DFT results

* monoclinic V₂CdBr₆ (C2/m, No. 12): r²SCAN+D3(BJ) formation energy -1.4 eV per atom
* monoclinic manganese(II) diarsenate (C2/m, No. 12): HSE06 (remark: not the ground state) magnetic moment 0.9 μB per atom
* monoclinic Mg₈In₃ (C2/m, No. 12): MACE-MPA-0 (machine-learned potential) formation energy -0.1 eV per atom
* trigonal copper germanium selenide (P31m, No. 157), bismuth replacing germanium, 1 in 6: HSE06 substitution energy 0.0 eV
* orthorhombic W₃GeSi₅ (Fmm2, No. 42), indium replacing silicon (next to 1 Ge, 4 Si and 5 W), 1 in 15: r2SCAN lattice constant a 4.597 Å, lattice constant b 13.79 Å, lattice constant c 7.962 Å, mean distance from the doped site to its 10 nearest neighbours 2.718 Å, change in volume per atom 2.490 %
* pyrite-type SiN₂, (110)-oriented surface, 4.7 Å film: BEEF-vdW ionization energy 5.5 eV
* CrCuAl (P4/nmm), (101) surface, 8.3 Å film: WC density of states within about 0.2 eV of the Fermi level 0.620 states/eV per atom
* rhombohedral Ta₆NbCo₆ (R-3m, No. 166), (10-11)-oriented surface, 4.2 Å film: HSEsol (remark: doubtful: it includes the strain energy of another functional's geometry) surface energy 2.8 J/m²
* rhombohedral MgCdHg₃S₅ (R3m, No. 160): HSE06 lattice constant a 4.153 Å, lattice constant c 50.62 Å, density 5.923 g/cm³, mean distance to the nearest neighbour 2.526 Å, shortest distance between two atoms 2.452 Å
* V3CrSe8 (R-3m), sheet, 1 layer: r2SCAN (remark: doubtful: it includes the strain energy of another functional's geometry) formation energy -0.8 eV per atom
* Ti2GaC MAX phase (P63/mmc), In substituting for Ti, 1 in 16: PET-MAD-S 1.6 (machine-learned potential) substitution energy 3.4 eV
* cubic Ta₃Al₂C (P4₁32, No. 213), sulfur replacing carbon, 1 in 4: HSE06 calculated gap between filled and empty levels 0.000 eV
* tetragonal MnAl₃ (I4/mmm, No. 139), lead replacing aluminum (site 1 of 2), 1 in 27: PBEsol net spin moment of the cell 16.45 μB, largest spin moment on one atom 1.993 μB
* orthorhombic Hf₂AlSi₂ (Immm, No. 71): OFR2 calculated band gap 0.0 eV
* SrPtAs (I41md), (110) surface, 13.6 Å film: PET-MAD-S 1.6 (machine-learned potential) surface energy 0.8 J/m²
* rhombohedral SrCaNiZn (R3m, No. 160): HISS density of states within about 0.2 eV of the Fermi level 0.495 states/eV per atom
* Ag2GaAl6 (C2/m), neutral O interstitial, 27-atom cell, from the pure elements: SevenNet-0 (machine-learned potential) formation energy -3.2 eV
* KCuTe, (11-20) film, about 11 Å thick (on the ordered crystal's own axes), with Na for the outermost K: HSE06 calculated smallest direct gap 2.234 eV
* Ca2Pd2Cu (Immm), (100) surface, 8.5 Å film: PET-OMAD-S (machine-learned potential) surface energy 1.0 J/m²
* hexagonal CaPtAs (P-6m2, No. 187), strontium replacing calcium, 12.5% Sr: r2SCAN (remark: doubtful) density of states within about 0.4 eV of the Fermi level 0.375 states/eV per atom
* trigonal HfTiAsP (P-3m1, No. 164), germanium replacing arsenic, 1 in 8: r²SCAN+rVV10 substitution energy 1.2 eV
* BaRhIn₂, (001) film, about 8 Å thick, with Ga for the outermost In: LDA density of states within about 0.2 eV of the Fermi level 0.425 states/eV per atom
* tetragonal Sc₅RhAg₄ (P4/mmm, No. 123), (101)-oriented surface, 9.7 Å film: HSE06 density of states within about 0.2 eV of the Fermi level 0.565 states/eV per atom
* monoclinic ordered Al₂Te₁.₅S₁.₅ (Cm, No. 8): HSE06 energy of mixing from Al2S3 and Al2Te3 in the I41md structure -13.47 meV/atom
* Sn2Si7C (R3m), (11-20) surface, 7.7 Å film: r2SCAN density of states within about 0.2 eV of the Fermi level 0.310 states/eV per atom
* tetragonal MoOBr₄ (I4, No. 79), neutral native bromine interstitial, 30-atom cell: RS-DDH calculated widest gap near the Fermi level 0.480 eV, calculated gap between filled and empty levels 0.292 eV, net spin moment of the cell 1 μB, largest spin moment on one atom 0.384 μB
* monoclinic PtSeTe (P2₁/m, No. 11), (010)-oriented surface, 9.8 Å film: PBEsol work function 5.0 eV
* rhombohedral Ga₃Al₅P₂As₆ (R3m, No. 160), magnesium replacing aluminum (site 4 of 5), 1 in 15: r2SCAN substitution energy 1.0 eV
* tetragonal Sr₂H₂BrI (P4mm, No. 99), tellurium replacing bromine, 1 in 4: HSE06 calculated widest gap near the Fermi level 2.533 eV, calculated gap between filled and empty levels 0.991 eV, net spin moment of the cell 1 μB, largest spin moment on one atom 0.626 μB
* trigonal LaPtSn (P31m, No. 157): MGGAC density of states within about 0.4 eV of the Fermi level 0.351 states/eV per atom
* rhombohedral LaTlSSe (R3m, No. 160): HSE06 calculated smallest direct gap 3.010 eV, hole mass (harmonic mean over directions) 0.360 m_e
* tetragonal Ti₂Nb (I4/mmm, No. 139), (001)-oriented surface, 17.5 Å film: HSE06 calculated band gap 0.0 eV; vs experiment: bulk Ti2Nb (phase not stated): band gap 0 eV (a metal, no gap)